{"compound": "reaction CO* → C* + O* on Si-terminated CoSi2(111) precovered with 3.6 CO per nm²", "system": "1.12 nm² cell", "method": "harmonic transition-state theory on rev-vdW-DF2", "remark": "this method missed its lab check on clean surfaces' barriers", "log10 of the forward rate constant in s⁻¹ at 200 °C": -10.8, "log10 of the forward rate constant in s⁻¹ at 300 °C": -6.8, "log10 of the forward rate constant in s⁻¹ at 400 °C": -4.0, "log10 of the backward rate constant in site⁻¹ s⁻¹ at 300 °C and unit coverages": 8.1, "log10 of the reactive uptake coefficient at 300 °C, excluding site blocking by the layer": -15.3}
{"compound": "OH-covered Cu2O(100) (5.6 bridging OH per nm²), a model for native Cu oxide", "system": "reaction MoO2Br2 → MoO2Br* + Br* (with one of the surface's OH pulled off it and onto the Mo), 1.43 nm² cell, gas at 10 Pa", "method": "transition-state theory on HSE06-D3(BJ)//r²SCAN+rVV10", "remark": "r2SCAN+rVV10 missed its lab check on sticking probabilities; an electron probably moves on adsorption", "Arrhenius activation energy of the reaction from the adsorbed state at 250 °C [eV]": 0.46, "log10[k(250 °C)/s⁻¹] for the adsorbed precursor state reacting": 8.4, "log10 of the site-normalised forward rate (s⁻¹) at 250 °C, reverse step neglected": 4.1}
{"compound": "H interstitial in amorphous In2O3", "system": "Fermi level at the conduction band minimum, against ½H2", "method": "DD-PBE0", "remark": "a learned potential made the glass; not checked against measurements", "std. dev. of formation energy over sites, q = +1 [eV]": 0.24, "site-to-site standard deviation of the defect formation energy (q = -1, hydride only for q = -1) [eV]": 0.29}
{"compound": "amorphous ternary oxide containing indium and gallium in a mole ratio of 1 to 5", "system": "In atom (bonded to 5 O at 2.06 to 2.41 Å), defect-free, quenched sample 1", "method": "r²SCAN with semicore states", "remark": "such values missed their lab check, which had only other elements; a learned potential made the glass; the sign means little, as η is near 1", "¹¹⁵In NMR quadrupolar coupling parameter C_Q [MHz]": -139}
{"compound": "(2×1)-reconstructed Ge(100) surface with one Ge–OH and one Ge–H per dimer, all Ge–OH on the same side of the row", "system": "Hf atom (in C6H18HfN3; bonded to 3 N, and to O of the surface) of the adsorbed product of the step O-H* + Hf(NMe2)4 → O-Hf(NMe2)3* + HNMe2, coverage 0.78 per nm²", "method": "HSE06 ΔSCF on r²SCAN+rVV10 geometries", "remark": "its lab check passed, but had no case like this; its calibration, in a metal, may not carry over; the product may have lower forms; less sure for a transition metal in a compound", "binding energy Eb of the hafnium 4f7/2 level with respect to the vacuum level of the surface without adsorbates (calibrated to one measured line) [eV]": 19.89}
{"compound": "Pca2₁ HfO2 with 18.8% Ga on cation sites, compensated by vacancies on 4.69% of O sites", "system": "stress-free, one quasi-random Hf26Ga6O61 cell, uniform polarization reversal with oxygen crossing the cation planes, through Pbcm", "method": "DFT-LDA", "remark": "the same calculation in r2SCAN+rVV10 missed its lab check; real films switch at far lower fields", "intrinsic Ec from the steepest slope of the path (forward) [MV/cm]": 14.7, "intrinsic Ec from the steepest slope of the path (backward) [MV/cm]": 19.8}
{"compound": "SiH(GeH3)2-H + H2O2 reaction (aqueous Si-H oxidation, cluster model of SiGe)", "system": "3 further explicit waters, etchant at 1 mol/L, multistep oxidation", "method": "LC-ωPBE-D3(BJ)/SMD//B3LYP-D4", "remark": "this method missed its lab check; the change with temperature is unreliable", "log10(k_Eyring/s⁻¹) per bond at 80 °C with 1 mol/L etchant": -13.1}
{"compound": "NH2/NH-terminated a-Si3N4 (4.3 NH2 nm⁻², 4.3 NH nm⁻²)", "system": "Al atom (bonded to 3 C, and to N of the surface) of intact adsorbed AlMe3, coverage 0.86 per nm²", "method": "HSE06 ΔSCF on r²SCAN+rVV10 geometries", "remark": "its lab check passed, but had no case like this; one small patch, and a learned potential made the glass; the surface is metastable, as it has a lower form; its calibration, in a metal, may not carry over", "binding energy Eb of the aluminum 2p3/2 level with respect to the vacuum level of the surface without adsorbates (calibrated to one measured line) [eV]": 76.20}
{"compound": "monoclinic zirconium oxide", "space_group": "P2_1/c", "system": "F–H defect pair (F_i–H_i), charge -1, spin 1/2, about C1 symmetry, nucleus: Zr with 7 O at 2.08 to 2.27 Å, 3.24 Å from the atom with the most spin", "method": "DD-PBE0 on HSE06 geometries", "remark": "this charge is never the stable one", "N↑ − N↓ in the atom's Voronoi cell [electrons]": 0.140}
{"compound": "amorphous ternary oxide containing indium and gallium in a mole ratio of 1 to 1", "system": "O atom (bonded to 2 In and 1 Ga; 2.89 Å from the defect) at interstitial H (charge -1; as H on metal; nearest metals In at 1.7 Å, In at 2.0 Å, Ga at 3.2 Å, Ga at 3.5 Å and In at 3.5 Å)", "method": "r2SCAN meta-GGA", "remark": "such values missed their lab check; a learned potential made the glass; usually not the lowest form at this charge; includes a lasting rearrangement of the glass", "C_Q (e²qQ/h) of ¹⁷O [MHz]": 3.14, "quadrupole asymmetry parameter η": 0.10}
{"compound": "reaction RuO(dmpd)* → Ru(dmpd)* + O* on Ru(10-11)", "system": "dmpd: 2,4-dimethylpentadienyl", "method": "non-spin-polarized r²SCAN+rVV10//rev-vdW-DF2 in VASP", "remark": "the same calculation in rev-vdW-DF2 missed its lab check; these minima needn't be the lowest", "forward reaction barrier relative to the local minimum directly before the TS [eV]": 0.044, "activation energy for the back reaction from the local minimum just after the saddle point [eV]": 0.155}
{"compound": "gas-phase dissociation In(NHMe)3⁻ → In(NHMe)2 + NHMe⁻", "method": "ωB97M-V//ωB97X-D3(BJ)", "remark": "not checked against measurements", "dissociation energy at 0 K [eV]": 2.84}
{"compound": "InGaZnO4 in the amorphous phase", "system": "Zn atom (bonded to 4 O at 1.87 to 2.00 Å), defect-free, quenched sample 2", "method": "r2SCAN meta-GGA", "remark": "such values missed their lab check; a learned potential made the glass", "C_Q(⁶⁷Zn) [MHz]": -22.9, "quadrupole asymmetry parameter η": 0.18}
{"compound": "α-cristobalite SiO2(101) with 4.9 single silanols per nm²", "system": "reaction O-SiH3* + NH2 → O-SiH2* + NH3 (hydrogen abstraction by a radical; following O-H* + SiH3(NiPr2) → O-SiH3* + HNiPr2; the grafted Si is bonded to one O of the surface), 1.63 nm² cell", "method": "HSE06-D3(BJ)//r²SCAN+rVV10", "remark": "not checked against measurements", "final-state energy with the by-product desorbed, referenced to the isolated reactants [eV]": -0.82, "relative energy of the adsorbed product state before desorption (separated reactants = 0) [eV]": -1.40, "gaseous product desorption energy [eV]": 0.58}
{"compound": "amorphous Al2O3 film surface with an areal OH density of 7.2/nm²", "system": "reaction Ru(tmm)(CO)3 → Ru(tmm)(CO)2* + CO (Ru(tmm)(CO)3 = tricarbonyl(trimethylenemethane)ruthenium) at a full inhibitor layer of aniline (bound by aniline + OH* → C6H6N* + H2O; 4.5 per nm²), 1.11 nm² cell, gas at 10 Pa", "method": "transition-state theory on optB88-vdW//r²SCAN+rVV10", "remark": "not checked against measurements; a surface atom is drawn up, over an unknown barrier; from a constrained structure, not a true saddle; one patch of a glass that a learned potential made; the slab has a lower form; with estimated vibrations", "Arrhenius activation energy of the reaction from the adsorbed state at 250 °C [eV]": 6.40, "log10[k(250 °C)/s⁻¹] for the adsorbed precursor state reacting": -48.3, "decadic logarithm of the reaction probability per incident molecule at 250 °C": -61.0}
{"compound": "Zr2Al2O7 glass", "system": "reaction Al-O + NH3 → Al-NH2 + H-O of one molecule with one Al-O bond, at one 1.83 Å bond picked for a low transition state, with the attacked Al bonded to 5 O, and the leaving O to 2 Al and 1 Zr at angles of 111° and 127° to the bond, in the product", "method": "r²SCAN+rVV10", "remark": "a learned potential made the glass; other bonds change too; the attacked bond doesn't fully break", "Al(attacked)–O(leaving) distance [angstrom]": 2.00, "distance between the attacked Al and the N of the molecule [angstrom]": 2.10, "distance between the attacking molecule's nitrogen and the transferring hydrogen [angstrom]": 3.60, "interatomic distance between the departing O and the migrating H [angstrom]": 0.98}
{"compound": "otherwise H-saturated Si(001)(2×1) containing SB steps without rebonding", "system": "reaction SiH2Cl2(g) → SiH2Cl* + Cl* (dissociative adsorption) at two neighbouring atoms of a step's edge (bare Si and bare Si), 4.73 nm² cell", "method": "transition-state theory on r²SCAN+rVV10", "remark": "this method missed its lab check on barriers; a spin crossing wasn't calculated", "log10 of the number of barrier crossings per second per free site from the gas at 1 Torr, 400 °C": 1.1, "log10 of the number of barrier crossings per second per free site from the gas at 1 Torr, 600 °C": 1.2, "log10 of the number of barrier crossings per second per free site from the gas at 1 Torr, 800 °C": 1.3, "log10 of the number of barrier crossings per second per free site from the gas at 1 Torr, 1000 °C": 1.4, "log₁₀ of the first-order rate constant for reaction from the adsorbed state, in s⁻¹, at 400 °C": 9.7, "log₁₀ of the first-order rate constant for reaction from the adsorbed state, in s⁻¹, at 600 °C": 10.2}
{"compound": "substitutional F on the O site in amorphous In-Ga-O (In:Ga = 3:1)", "system": "at an O site originally bonded to Ga at 1.81 Å, Ga at 1.99 Å, In at 2.10 Å, Fermi level at the conduction band minimum, against ½F2 and ½O2", "method": "HSE06 (relaxed in HSE06)", "remark": "a learned potential made the glass; not checked against measurements; one site in one model; includes a lasting rearrangement of the glass", "ΔEf (charge -1) [eV]": 0.82}
{"compound": "Si3H8 on the Ni/Si-terminated NiSi(111) surface at an initial Si adatom coverage of 2.6 nm⁻²", "system": "1.16 nm² cell", "method": "rev-vdW-DF2", "remark": "this method missed its lab check on clean surfaces", "adsorption energy (negative values indicate binding) [eV]": -0.52}
{"compound": "gas-phase dissociative ionization e⁻ + TaO(OMe) → Ta(OMe)⁺ + O + 2 e⁻", "method": "B2GP-PLYP-D3(BJ)//ωB97X-D3(BJ)", "remark": "not checked against measurements; a ground state's spin is unsure", "thermochemical threshold Eth(0 K) [eV]": 14.76}
{"compound": "SiH2Cl2 on clean RuAl(110)", "system": "coverage 1.00 per nm², intact", "method": "vdW-DF2", "remark": "the same calculation in r2SCAN+rVV10 missed its lab check; at best metastable, as a reacted form is lower in r2SCAN+rVV10", "E_ads (negative for stable adsorption) [eV]": -0.43}
{"compound": "gaseous XeF3⁺", "system": "singlet, cation of: xenon trifluoride", "method": "ωB97X-D3(BJ)", "harmonic vibrational frequency of mode 1 of 6 (ascending order) [cm⁻¹]": 214, "harmonic vibrational frequency of mode 2 of 6 (ascending order) [cm⁻¹]": 231, "harmonic vibrational frequency of mode 3 of 6 (ascending order) [cm⁻¹]": 344, "harmonic vibrational frequency of mode 4 of 6 (ascending order) [cm⁻¹]": 644, "harmonic vibrational frequency of mode 5 of 6 (ascending order) [cm⁻¹]": 699, "harmonic vibrational frequency of mode 6 of 6 (ascending order) [cm⁻¹]": 707}
{"compound": "silicon (110) passivated with hydrogen except at the sites involved", "system": "reaction SiCl3* + H* → SiCl2* + HCl(g) (elimination from an adsorbed fragment; the group's Cl leaves with the other site's H, and its Si atom bonds to that site) at two bonded surface atoms (Ge-SiCl3 and Ge-H), 1.25 nm² cell", "method": "transition-state theory on RPBE//r²SCAN+rVV10", "remark": "not checked against measurements; the saddle may be that of another motion", "log10 of the barrier-crossing rate constant (k in s⁻¹) at 400 °C": -2.1, "log10 of the barrier-crossing rate constant (k in s⁻¹) at 600 °C": 1.7, "log10 of the barrier-crossing rate constant (k in s⁻¹) at 800 °C": 4.1, "log10 of the barrier-crossing rate constant (k in s⁻¹) at 1000 °C": 5.7}
{"compound": "bare Rh(111)", "system": "Br atom (bonded to H, and to Rh of the surface) of intact adsorbed HBr, coverage 1.01 per nm²", "method": "r²SCAN ΔSCF on r²SCAN+rVV10 geometries", "remark": "at best metastable, as a reacted form is lower", "Br 3d5/2 BE (vs. EF, one-point calibration to experiment) [eV]": 70.56}
{"compound": "clean Mo(110) surface", "system": "reaction Mo(NtBu)2(NMe2)2 → Mo(NtBu)2(NMe2)* + NMe2* (Mo(NtBu)2(NMe2)2 = bis(tert-butylimido)bis(dimethylamido)molybdenum) at a full inhibitor layer of ethanol (bound by EtOH → C2H5O* + ½ H2; 5.9 per nm²), less one molecule per cell,, 1.54 nm² cell", "method": "r²SCAN+rVV10", "remark": "not checked against measurements; a lower path may exist; from a constrained structure, not a true saddle; the inhibitors move aside, over an unknown barrier; the reference layer relaxed to a lower form", "saddle-point energy relative to the isolated reactants [eV]": 1.51, "activation barrier from the adsorbed state [eV]": 2.28, "inhibitor-induced shift in transition-state energy (inhibited minus uninhibited surface, each at its best site) [eV]": 6.17}
{"compound": "surface decomposition of Si2H6* to SiH3SiH2* + H* on the Si termination of Mo5Si3(110)", "method": "rev-vdW-DF2", "remark": "this method missed its lab check; it probably has a faster way to split; no saddle, as the path falls straight to the products; a reactant or product has no intact minimum", "highest energy on the proposed pathway, relative to the vapour-phase reactant [eV]": -1.33}
{"compound": "amorphous Si36N22C28H54 (SiCN:H, [H] = 39 at.%)", "system": "reaction Si-CH3 + HF → Si-F + CH4 of one molecule with one Si-CH3 bond, at one 1.86 Å bond picked for a low transition state, with the attacked Si bonded to 2 N and 2 C, and the leaving C to 3 H and 1 Si at angles of 110°, 111° and 112° to the bond", "method": "PBE0-D3(BJ) on r²SCAN+rVV10 geometries", "remark": "barely checked against measurements; the glass is a bond-switching model; probably about 0.2 eV too low, to judge by coupled cluster on molecules", "barrier height ΔE‡ relative to the infinitely separated molecule and glass [eV]": 1.25, "barrier to reaction from the molecule's energetically most favourable state beside the bond [eV]": 1.50}
{"compound": "an O vacancy in amorphous In-Ga-Zn oxide (In:Ga:Zn = 1:1:2)", "system": "162-atom sample no. 6", "method": "HSE06 (relaxed in HSE06) + transition-state theory with r²SCAN prefactors", "remark": "a learned potential made the glass; not checked against measurements", "common logarithm of the defect's effective diffusion coefficient in cm² s⁻¹, 100 °C, EF = EC, trapping at charge 0 included": -16.2, "common logarithm of the defect's effective diffusion coefficient in cm² s⁻¹, 200 °C, EF = EC, trapping at charge 0 included": -13.1, "common logarithm of the defect's effective diffusion coefficient in cm² s⁻¹, 300 °C, EF = EC, trapping at charge 0 included": -11.1, "common logarithm of the defect's effective diffusion coefficient in cm² s⁻¹, 400 °C, EF = EC, trapping at charge 0 included": -9.7}
{"compound": "bare W(110)", "system": "reaction Ru(EtCp)2 → Ru(EtCp)* + EtCp* (Ru(EtCp)2 = bis(ethylcyclopentadienyl)ruthenium) at a full inhibitor layer of ethanol (bound by EtOH → C2H5O* + ½ H2; 6.7 per nm²), 1.48 nm² cell, gas at 10 Pa", "method": "transition-state theory on r²SCAN+rVV10", "remark": "not checked against measurements; from a constrained structure, not a true saddle; the final products' energy is unknown; the inhibitors move aside, over an unknown barrier; with estimated vibrations", "common logarithm of the net per-site reaction rate in s⁻¹ at 150 °C, competition from other reactions ignored": -80.0, "common logarithm of the net per-site reaction rate in s⁻¹ at 250 °C, competition from other reactions ignored": -65.1, "common logarithm of the net per-site reaction rate in s⁻¹ at 350 °C, competition from other reactions ignored": -54.9}
{"compound": "gaseous BBr3", "system": "name: boron tribromide", "method": "ωB97M-V without VV10//ωB97X-D3(BJ)", "permanent dipole moment [D]": 0.00, "static isotropic electronic polarizability α_iso [Å³]": 11.6}
{"compound": "amorphous In-Ga-Zn oxide (In:Ga:Zn = 2:1:1)", "system": "O atom (bonded to 3 In and 1 Ga; 3.33 Å from the defect) at interstitial H (charge +1; as a hydroxyl; nearest metals Ga at 2.5 Å, In at 2.6 Å, In at 2.6 Å, Zn at 2.8 Å and In at 2.9 Å)", "method": "LAK on r²SCAN geometries", "remark": "such values missed their lab check; a learned potential made the glass; the sign means little, as η is near 1", "C_Q (e²qQ/h) of ¹⁷O [MHz]": 2.02}
{"compound": "amorphous In-Ga-Zn-O (In:Ga:Zn = 10:1:1)", "system": "O atom (bonded to 3 In and 1 Ga; 3.40 Å from the defect) at an O vacancy (charge +2; the missing O was bonded to 3 In; nearest metals In at 1.7 Å, In at 2.3 Å, In at 2.4 Å, In at 3.1 Å and In at 3.3 Å)", "method": "LAK on r²SCAN geometries", "remark": "such values missed their lab check; a learned potential made the glass; includes a lasting rearrangement of the glass", "C_Q (e²qQ/h) of ¹⁷O [MHz]": -2.10}